Cl6 Pu1 Rb1 [P$\bar{3}$1c, No. 163] by r2SCAN+rVV10 → volume 31.9 Å³ per atom
Cu3S2 [P-421m] by DFT-r2SCAN → magnetisation 0.10 T, spin polarisation at Fermi level -40 %
C$_{16}$H$_{16}$ClNO$_{2}$ [P$\bar{1}$, No. 2] by r2SCAN + SOC → valence spin splitting 0.00 meV, valence spin splitting coefficient α 0.00 eV Å, conduction spin splitting 0.00 meV, conduction spin splitting coefficient α 0.00 eV Å
F3 N1 Zn3 [Pm$\bar{3}$m, No. 221] by DFT-r2SCAN → bulk modulus 144 GPa
RbRhSe2 [R-3m] by r2SCAN shifted to the HSE06 gap → refractive index at 589 nm (across c) 4.65, refractive index at 589 nm (along c) 3.08
Bi3 Ga3 La10 [P$\bar{6}$2m, No. 189] by DFT-r2SCAN → states at the Fermi level 0.89 per eV per atom
CH6ClN2NaO2 [Pmn21] by r2SCAN+rVV10 → electron mass (along a) 0.56 m_e, electron mass (along c) 0.57 m_e, electron mass (along b) 0.62 m_e
Ca3 Ga1 Na3 P4 [P6$_{3}$mc, No. 186] by DFT-r2SCAN → electron mass (in the ab plane) 0.37 m_e, electron mass (along c) 0.46 m_e
LiNp2F8 [C2/m] by DFT-r2SCAN → nearest neighbours (Li–F) 1.96 Å, nearest neighbours (Np–F) 2.29 Å
ordered SnAs$_{0.5}$P$_{0.5}$ [Amm2, No. 38] by DFT-r2SCAN → mean Bader basin volume (Sn) 21.9 Å³, mean Bader basin volume (As) 25.8 Å³, mean Bader basin volume (P) 25.1 Å³
iron(III) arsenate [I$\bar{4}$, No. 82] by r2SCAN+U → distance to the next valence band of its spin 0.04 eV
TbN [Fm-3m] by DFT-r2SCAN → elastic constant (C11) 351 GPa, elastic constant (C12) 81.3 GPa, elastic constant (C44) 126 GPa